Calculated properties

AFQMC on cohesion (against r2SCAN) run on ZrTiO4 (P2/c) finished: correction by AFQMC to the cohesive energy = 0.01 eV per atom
DFT (r2SCAN) run on AuTlO2(100) surface (Cmcm) finished: surface energy = 0.16 J/m²
r2SCAN+rVV10 run on Ti3CrSe6S2 (Cm) finished: formation energy = -1.19 eV per atom
r2SCAN+rVV10 run on ZnBa2Sb2 (Ibam) finished: computed least direct gap = 0.71 eV
DFT (r2SCAN) run on AlMn3(111) surface (Pm-3m) finished: surface energy = 1.60 J/m²
PBEsol+DMFT at 600 K with a fixed double counting, paramagnetic run on Fe2TbSiC (Cmcm), double counting: fixed, kelvin: 600 (remark: 4f levels left out; 4f moments left out) finished: paramagnet's gap by DMFT = 0.0 eV, mass enhancement by DMFT = 1.80, electronic heat capacity coefficient γ by DMFT, per formula unit = 30.8 mJ/(mol K²), paramagnet's largest lasting local moment along one axis by DMFT = 0.60 μB, largest instantaneous local moment along one axis by DMFT = 1.85 μB
DFT (r2SCAN) run on CoYSi2 (Immm) finished: net magnetic moment = 0.00 μB per atom
DFT (r2SCAN) run on CrMnFeC (Pna21), (012) surface finished: surface energy = 2.15 J/m²
r2SCAN+U run on CrMnSiO4 (Pnma) finished: computed band gap = 1.16 eV
r2SCAN+rVV10 run on SnBaNa2Te4(100) surface (I-42m) finished: surface energy = 0.35 J/m²
DFT (r2SCAN) run on RuCo2La2 (C2/m) finished: density = 7.42 g/cm³, energy above competing phases = 292 meV/atom, cohesive energy = 4.62 eV/atom, states at Fermi level = 0.58 per eV per atom
DFT (r2SCAN) run on Co2CrVSi2(20-1) surface (P2_1/m) finished: surface energy = 2.52 J/m²
DFT (r2SCAN) run on Be6P3N (P1) finished: volume = 12.7 Å³ per atom
HSE06 with spin-orbit coupling run on K3SbTe3Se (R3m) finished: spin splitting at the conduction edge in HSE06 = 2 meV, Rashba coefficient of the conduction edge in HSE06 = 0.13 eV Å, share of the conduction edge's spins on one axis in HSE06 = 50 %, overall share of the conduction edge's spins on one axis in HSE06 = 50 %, valley splitting of the valence edge in HSE06 = 0.000 meV, excess of the least direct gap over the band gap with spin-orbit coupling in HSE06 = 0.00 eV
DFT (r2SCAN) run on Al7Mn3Sc3Si5 (P6_3/mmc) finished: largest atomic moment = 0.58 μB, magnetisation = 0.00 T, size of the spin polarisation at Fermi level = 0.00 %, lead of parallel spins over the best other order = -6 meV per magnetic atom
DFT (r2SCAN) run on Li5Ba4B30 (P4/m) finished: shear modulus = 138 GPa, Young's modulus = 316 GPa
DFT (r2SCAN) run on BeWN2 (R3m) finished: shear modulus = 196 GPa, Young's modulus = 485 GPa
r2SCAN+rVV10 run on VSc2Te5 (Pc) finished: largest atomic moment = 2.43 μB, magnetisation = 0.00 T, lead of parallel spins over the best other order = -21 meV per magnetic atom
DFT (r2SCAN) run on Sn4Ni3 (C2/m) finished: bulk modulus = 113 GPa
DFT (r2SCAN) run on skutterudite Fe4BaSb12 finished: net magnetic moment = 0.00 μB per atom
r2SCAN+U run on Fe17O24 (Cm) finished: volume = 11.0 Å³ per atom
r2SCAN+rVV10 run on Hf3P4 (C2/m) finished: net magnetic moment = 0.00 μB per atom
RPBE run on Th2TcCo3 (C2/m), compare: mixture finished: volume in RPBE = 17.35 Å³ per atom, formation energy in RPBE = -0.129 eV per atom, largest moment on an atom in RPBE = 0.79 μB
DFT (r2SCAN) run on Y7B (R-3m) finished: volume = 29.2 Å³ per atom
r2SCAN+U run on Mn5Zn3O8 (R-3m) finished: bulk modulus = 172 GPa
DFT (r2SCAN) run on PdCoS2 (Pmmm) finished: magnetisation = 0.00 T, size of the spin polarisation at Fermi level = 0.00 %, lead of parallel spins over the best other order = -45 meV per magnetic atom
r2SCAN+rVV10 run on La2ZnO4 (P21/c), no spin finished: density = 6.38 g/cm³, cohesive energy = 6.16 eV/atom
r2SCAN+rVV10 run on VFeCs2S4 (F222) finished: net magnetic moment = 0.00 μB per atom
r2SCAN+U run on HfVB2O6 (R-3) finished: formation energy = -2.96 eV per atom
r2SCAN+rVV10 run on Ni2Hf2GeTe5 (R-3m) (remark: the magnetic order is undecided) finished: largest atomic moment = 0.08 μB, magnetisation = 0.00 T, size of the spin polarisation at Fermi level = 2 %, lead of parallel spins over the best other order = 0.0 meV per magnetic atom
hybrid DFT (HSE06) run on NbFe3O6 (Cc) finished: computed least direct gap = 0.97 eV
DFT (r2SCAN) run on Ca3ScAlSb4 (P21) finished: formation energy = -0.92 eV per atom